Computed values

formula & symmetry & theory & remark & result \\
\hline
RhNiAl2 & #51 & r2SCAN-L & - & density of states within about 0.2 eV of the Fermi energy 0.451 states/eV per atom \\
Fe3InSn2 & #191 & MACE-MPA-0 (machine-learned potential) & not the ground state & lowest optical-branch frequency at the BZ center (negative for an imaginary mode) 51.73 1/cm \\